Calculated properties

Q: What does r2SCAN+rVV10//rev-vdW-DF2 give for the dissociation of adsorbed CH3CH2I into adsorbed CH2CH2I and H on W(110) (remark: the same calculation in rev-vdW-DF2 missed its lab check; further bonds break past the saddle)?
A: The activation energy (E_a) relative to the adsorbed reactant state is 0.05 eV and the transition-state energy relative to the gas-phase reactant is -1.51 eV.

Q: What does optB88-vdW//rev-vdW-DF2 give for the reaction Ru(CH2C(CH)CH2)(cymene)* → Ru(cymene)* + CH2C(CH)CH2* on Ru(0001) (cymene: p-cymene) (remark: the same calculation in rev-vdW-DF2 missed its lab check)?
A: The activation energy (E_a) relative to the adsorbed reactant state is 0.38 eV.

Task: estimate the optB88-vdW//rev-vdW-DF2 result for the reaction cyclo[C(CH2CH3)CH2CH2CH2CHCH]* → cyclo[C(CH2CH3)CH2CH2CHCHCH]* + H* on Mo(110) (remark: the same calculation in rev-vdW-DF2 missed its lab check).
Answer: activation energy (E_a) relative to the adsorbed reactant state 0.28 eV

Task: estimate the r2SCAN+rVV10//rev-vdW-DF2 result for the reaction Ru(CH3NC(CH3)NCH2)(Me-amd)(CO)2* → Ru(Me-amd)(CO)2* + CH3NC(CH3)NCH2* on Al-terminated RuAl(100) (Me-amd: N,N'-dimethylacetamidinate) (remark: the same calculation in rev-vdW-DF2 missed its lab check).
Answer: activation energy (E_a) relative to the adsorbed reactant state 0.21 eV

Q: What does rev-vdW-DF2 give for the dissociation of adsorbed CH2CH into adsorbed CH2C and H on Cu(111) (remark: this method missed its lab check)?
A: The activation energy (E_a) relative to the adsorbed reactant state is 0.95 eV.

Task: estimate the r2SCAN+rVV10//rev-vdW-DF2 result for the PtSi(011) surface reaction cyclo[C(CH3)(SiCl3)CHCHCHCH]* → cyclo[C(CH3)(SiCl2)CHCHCHCH]* + Cl* (silicon termination, unit cell with b < a < c) (remark: the same calculation in rev-vdW-DF2 missed its lab check).
Answer: activation energy (E_a) relative to the adsorbed reactant state 1.41 eV and transition-state energy relative to the gas-phase reactant -0.80 eV

Q: What does RPBE//rev-vdW-DF2 give for the reaction Ir(EtCp)* → Ir(cyclo[C(CHCH3)CHCHCHCH])* + H* on Ir(211)?
A: The activation energy (E_a) relative to the adsorbed reactant state is 0.63 eV.

Task: estimate the RPBE//rev-vdW-DF2 result for *CH3N(C)CH2CH2NC → *CH3N(C)CH2CHNC + *H on the Al/Co-terminated CoAl(110) facet.
Answer: activation energy (E_a) relative to the adsorbed reactant state 1.56 eV